{"compound": "CaLa2S4", "space_group": "I-42d", "system": "+1% biaxial strain in the (001) plane", "method": "DFT (PBEsol)", "mean electron effective mass [m_e]": 0.56}
{"compound": "BeZn2S2Se", "space_group": "P3m1", "method": "PET-OMat-S+D3(BJ) (machine-learned potential)", "formation energy [eV/atom]": -0.8}
{"compound": "BaAl2SnO6", "space_group": "P4/mmm", "method": "MACE-MPA-0 (machine-learned potential)", "elastic constant C44 [GPa]": 28.54}
{"compound": "hcp Cu", "method": "DFT (PBEsol)", "lattice constant a [Å]": 2.524, "lattice constant c [Å]": 4.119, "density [g/cm³]": 9.286, "mean distance to the nearest neighbour [Å]": 2.523, "shortest distance from Cu to its first shell of neighbours [Å]": 2.523, "longest distance from Cu to its first shell of neighbours [Å]": 2.524, "measured": "Cu (Fm-3m): density = 8900 kg/m³, or 8.9 g/cm³ (300 K)"}
{"compound": "TiNiGeSi", "space_group": "Pm", "system": "+3% uniaxial strain along [100], other dimensions held", "method": "DFT (PBEsol)", "mean distance to the nearest neighbour [Å]": 2.443, "shortest distance from Si to its first shell of neighbours [Å]": 2.360, "longest distance from Si to its first shell of neighbours [Å]": 2.892}
{"compound": "W3Mo5N8", "space_group": "P-6m2", "method": "MACE-MPA-0 (machine-learned potential)", "elastic constant C44 [GPa]": 205.6, "Poisson's ratio (Hill average)": 0.290, "longitudinal speed of sound in a polycrystal [km/s]": 7.873, "transverse speed of sound in a polycrystal [km/s]": 4.282, "elastic Debye temperature [K]": 661.8}
{"compound": "Zn4S2SeTe", "space_group": "P3m1", "system": "P3m1 order with 10% unlike pairs", "method": "DFT (PBE)", "remark": "doubtful: it includes the strain energy of another functional's geometry", "formation energy [eV/atom]": -0.6}
{"compound": "TiNbSi2", "space_group": "Pmm2", "method": "DFT (PBEsol)", "formation energy [eV/atom]": -0.5}
{"compound": "In3GaTe2Se2", "space_group": "P3m1", "method": "DFT (LDA)", "remark": "doubtful: it includes the strain energy of another functional's geometry", "formation energy [eV/atom]": -0.4}
{"compound": "Mn2FeTe3", "space_group": "R32", "system": "-2.25% biaxial strain in the (0001) plane", "method": "DFT (PBE)", "volume [Å³/atom]": 21}
{"compound": "ZrMoN2", "space_group": "P-3m1", "system": "+1.5% biaxial strain in the (11-20) plane", "method": "DFT (PBE)", "computed band gap [eV]": 0.0}
{"compound": "SnGeO4", "space_group": "Cmmm", "method": "DFT (r2SCAN)", "remark": "without LO-TO splitting", "highest zone-center phonon frequency [cm-1]": 808}